compound & symmetry & system & method & remark & highest-frequency Γ mode without LO–TO splitting [cm^-1] \\
\hline
PbLaS$_{2}$F & #129 & at the lattice parameters of BaLaS$_{2}$F & PET-MAD-S 1.6 (machine-learned potential) & without LO-TO splitting & 348 \\
RbO$_{2}$Cl & #15 & - & MACE-MPA-0 (machine-learned potential) & doubtful: it relaxed to a cell whose proportions differ from the given one's by over 8%; without LO-TO splitting & 799 \\
GaB$_{3}$Sb$_{3}$As & #25 & - & r2SCAN meta-GGA & without LO-TO splitting & 609 \\
CdZn3Se2Te2 & Pm & - & DFT (PBEsol) & without LO-TO splitting & 212 \\